crystal, symmetry, method, formation energy from the elements [eV per atom], experiment
Ba₄Bi₃CuO₁₂, No. 229, r²SCAN, -1.89, -
C₈H₁₀Ag₂N₆O₄S, No. 15, r²SCAN+rVV10, -0.30, -
K₆Pd₃Br₄Cl₈, No. 38, r²SCAN+rVV10, -1.55, -
Na₂CdGeF₈, No. 65, r²SCAN, -2.76, -
MnNb₂Se₆, No. 12, r²SCAN+rVV10, -0.84, -
CaFe₂Al₉, No. 191, r²SCAN, -0.23, -
KAgPdF₆, No. 149, r²SCAN, -1.85, -
RbLaMgTe₃, No. 63, r²SCAN+rVV10, -1.49, -
C₁₈H₁₅Cl₂NO₃, No. 2, r²SCAN+rVV10, -0.14, -
Mo2Cr4Zn3C3, C2/c, r²SCAN, -0.01, -
MnCoRhGe, No. 216, r²SCAN, -0.42, -
La₂(SeO₃)₃, No. 2, r²SCAN, -2.04, La2(SeO3)3 (Pnma): formation enthalpy = -2852.2 kJ/mol (298 K)
MgNiCl₄, No. 74, r²SCAN+U, -1.59, -
BaCa₂Zn₄, No. 71, r²SCAN, -0.21, -
YCu₂S₃, No. 12, r²SCAN, -1.07, -
Ru₄RhPt, No. 12, r²SCAN, 0.03, -
C14H10BrNO2, P-1, r²SCAN+rVV10, -0.12, -
TiCoPt₆, No. 123, r²SCAN, -0.55, -
LaCuOS, No. 129, r²SCAN, -2.27, -
NaLiCaBr₄, No. 74, r²SCAN+rVV10, -1.98, -
Na₂MnHf₂Te₆, No. 12, r²SCAN+rVV10, -0.94, -
Pd₈Sb₃, No. 167, r²SCAN, -0.45, -
SrMg2S3, P-3m1, r²SCAN, -1.86, -
Fe₂Ru₃Ir₇, No. 69, r²SCAN, -0.05, -
La₂Ru₂Zn₂C, No. 12, r²SCAN, -0.33, -
CaIn₂Bi₃, No. 15, r²SCAN+rVV10, -0.27, -
SrMg₉Al₃, No. 12, r²SCAN, -0.07, -
Rb₃Y₃USe₈, No. 166, r²SCAN+rVV10, -1.93, -
Ta₅In, No. 65, r²SCAN, 0.02, -
CaRhIn₄, No. 51, r²SCAN, -0.52, -
InSn, Cmmm, r²SCAN, 0.12, -
elpasolite Cs₂KGaF₆, -, r²SCAN, -3.09, -